DFT results

Compound  Case  Theory  Remark  Result
CpTiCl3* + AlH(CH<sub>3</sub>)<sub>2</sub>* → CpTiCl2* + AlH(CH<sub>3</sub>)<sub>2</sub>Cl* on the Al-terminated γ-TiAl(110) surface  -  rev-vdW-DF2  this method puts whole depositions too far uphill; a bond is so stretched that an adsorbate may be little more than its pieces  reaction energy with each species adsorbed separately -0.98 eV
Si0.5Ge0.5(100)-(2×1), with one H on each dimer atom  etch step (*Ge)2GeH2 + H(g) → (*Ge)GeH3 + *Ge• (H• breaking the Ge-Ge back bond; once the site has reacted with 1 H2), 1.22 nm² cell  HSE06-D3(BJ)//r2SCAN+rVV10 with a CCSD(T) cluster correction  not checked against measurements; one random arrangement of the alloy  product energy with respect to the separated reactants -1.02 eV
bare Mo(110) surface  reaction [C4H4N]* + MoCl5 → Cl* + [C4H4N]MoCl4* at a full inhibitor layer of pyrrole (bound by pyrrole → C4H4N* + ½ H2; 4.6 per nm²), A = 1.54 nm² per cell  optB88-vdW//r2SCAN+rVV10  not checked against measurements  E(adsorbed products) − E(separated reactants) -1.48 eV
non-crystalline SiO<sub>2</sub> with 4.1 surface OH groups per square nanometer  reaction O-H* + Ru(cymene)(chd) → O-Ru(chd)(cymene·H)* (Ru(cymene)(chd) = (1,3-cyclohexadiene)(p-cymene)ruthenium) at a full inhibitor layer of acetic acid (bound by AcOH + OH* → C2H3O2* + H2O; 3.4 per nm²), A = 1.45 nm² per cell  r2SCAN+rVV10  not checked against measurements; one patch of a glass that a learned potential made; the slab has a lower form  E(adsorbed products) − E(separated reactants) 1.11 eV
H loss from adsorbed Mo(NH)(PF<sub>3</sub>) to give MoN(PF<sub>3</sub>)* and H* on β-Mo<sub>2</sub>N(001) with Mo/N termination  -  RPBE//rev-vdW-DF2  this method puts whole depositions too far uphill  reaction energy with each species adsorbed separately 0.10 eV
decomposition of surface-bound CCCCC to surface-bound CCC and C2 on silicon-terminated C54-TiSi<sub>2</sub>(111)  -  r2SCAN+rVV10//rev-vdW-DF2  not checked against measurements; the surface itself rearranges  reaction energy with each species adsorbed separately 0.62 eV
CH<sub>3</sub>CC(O)CHC* → CH<sub>3</sub>C* + CCHCO* on Ru(0001)  -  rev-vdW-DF2  not checked against measurements  reaction energy with each species adsorbed separately -0.80 eV
surface reaction AlH<sub>2</sub>(CH<sub>3</sub>)_ads → AlH<sub>2</sub>_ads + CH<sub>3</sub>_ads at the Al/Sc-terminated (111) surface of Al<sub>3</sub>Sc  -  r2SCAN+rVV10//rev-vdW-DF2  this method puts whole depositions too far uphill  reaction energy with each species adsorbed separately 0.23 eV
bare Co(0001) surface  reaction hexyne → C6H9* + H* (by C-H scission; hexyne = 3-hexyne), A = 0.84 nm² per cell  r2SCAN+rVV10  not checked against measurements  reaction energy from the separated reactants to the adsorbed products, with the surface annealed -2.97 eV
the reaction SiH2* → SiH* + H* on Si-terminated MnP-type RhSi(011) (axes b < a < c)  -  optB88-vdW//rev-vdW-DF2  not checked against measurements  reaction energy with each species adsorbed separately 0.04 eV
the reaction SiH3SiH2SiH2* → SiH2SiH2* + SiH3* on Si-terminated TiSi(210) (axes b < c < a)  -  optB88-vdW//rev-vdW-DF2  not checked against measurements; an adsorbate has partly split  reaction energy with each species adsorbed separately -0.23 eV
Cu<sub>2</sub>O(100) slab with 5.6 bridge-bonded OH per nm² (native Cu oxide model)  reaction HfCl4 → HfCl3* + Cl* at a full inhibitor layer of 3-hexyne (bound by hexyne + H* → C6H11*; 2.8 per nm²), less one molecule per cell,, A = 1.43 nm² per cell  HSE06-D3(BJ)//r2SCAN+rVV10  not checked against measurements  E(adsorbed products) − E(separated reactants) -1.89 eV
non-crystalline TiO<sub>2</sub> with 4.1 surface OH groups per square nanometer  reaction O-[C6H11]* + MoCl5 → O-MoCl4* + [C6H11]Cl at a full inhibitor layer of 3-hexyne (bound by hexyne + H* → C6H11*; 2.7 per nm²), A = 1.46 nm² per cell  rev-vdW-DF2//r2SCAN+rVV10  not checked against measurements; one patch of a glass that a learned potential made  E(adsorbed products) − E(separated reactants) -1.26 eV
the reaction AlH2I* → AlH2* + I* on Cu(111)  -  rev-vdW-DF2  this method puts whole depositions too far uphill  reaction energy with each species adsorbed separately 0.05 eV
reaction EtCpH* → (EtCp)* + H* on Ru/Si-terminated CsCl-type RuSi(110)  EtCpH: 1-ethylcyclopentadiene  rev-vdW-DF2  not checked against measurements  reaction energy with each species adsorbed separately 0.17 eV
the reaction hfac* + HI* → Hhfac* + I* on Rh(111)  Hhfac: hexafluoroacetylacetone (enol), hfac: hexafluoroacetylacetonate  optB88-vdW//rev-vdW-DF2  not checked against measurements  reaction energy with each species adsorbed separately -1.87 eV
reaction between adsorbed H<sub>2</sub>O and one oxygen adatom giving 2 surface-bound OH species on the silicon-terminated (10-12) face of NbSi<sub>2</sub>  -  optB88-vdW//rev-vdW-DF2  not checked against measurements; the surface itself rearranges  reaction energy with each species adsorbed separately -0.50 eV
CH<sub>3</sub>CH(CH<sub>3</sub>)NHCCH(a) → CH<sub>3</sub>CH(CH<sub>3</sub>)NCCH(a) + H(a) on CoSi(100)-Co/Si  -  r2SCAN+rVV10//rev-vdW-DF2  not checked against measurements; the slab's lower magnetic state isn't used  reaction energy with each species adsorbed separately 0.01 eV
bare W(110) surface  reaction [S]* + Ru(EtCp)2 → EtCp* + [S]Ru(EtCp)* (Ru(EtCp)2 = bis(ethylcyclopentadienyl)ruthenium) at a full inhibitor layer of butanethiol (bound by BuSH → C4H9* + S* + ½ H2; 2.7 per nm²), A = 1.48 nm² per cell  optB88-vdW//r2SCAN+rVV10  not checked against measurements; a product has no bond to the surface, and might desorb  E(adsorbed products) − E(separated reactants) 1.13 eV
adsorbate-free Si(001)-2×1 with SB steps in the rebonded configuration  reaction GeH2(g) → GeH2* (addition to dangling bonds; the Ge atom bridges the two sites) at two neighbouring rebonded atoms at a step's foot (bare Si and bare Si), A = 4.73 nm² per surface cell  r2SCAN+rVV10  not checked against measurements; a structure isn't fully relaxed; the steps were kept buckled, though a level form with spins is lower in some methods  E<sub>rxn</sub> (product vs. separated reactants) -3.47 eV
HfO<sub>2</sub> (amorphous)  reaction Hf-O + NH3 → Hf-NH2 + H-O of one molecule with one Hf-O bond, single reaction site chosen for low E<sub>TS</sub> and low E<sub>product</sub>, 1.92 Å bond, first shell of attacked Hf: 7 O, of leaving O: 2 Hf, θ(Hf–O–Hf) = 113°  r2SCAN+rVV10  this method missed its lab check on reaction energies; a learned potential made the glass; other bonds change too; the search is unsure in glasses with a metal; the attacked bond doesn't fully break  overall reaction energy from the free gas molecule and guest-free glass to the product (negative if downhill) -0.46 eV
transfer of one N(CH<sub>3</sub>)<sub>2</sub> ligand from adsorbed Ti(N(CH<sub>3</sub>)<sub>2</sub>)(NH<sub>2</sub>) onto the N/Ti-terminated TiN(100) surface to leave adsorbed Ti(NH<sub>2</sub>)  -  r2SCAN+rVV10//rev-vdW-DF2  this method puts whole depositions too far uphill  reaction energy with each species adsorbed separately 1.68 eV
the reaction SiCl3CH2CHCH2* → CH2CHCH2* + SiCl3* on Si-terminated IrSi(011) (axes b < a < c)  -  rev-vdW-DF2  not checked against measurements  reaction energy with each species adsorbed separately -1.19 eV
SiCl<sub>3</sub>I(a) → SiCl<sub>3</sub>(a) + I(a) on NiSi(111)-Ni/Si  -  RPBE//rev-vdW-DF2  not checked against measurements  reaction energy with each species adsorbed separately -1.45 eV